Ca₄Ir₂InGaN₂ (I4/mmm) | HSE | volume per atom: 20 Å³ per atom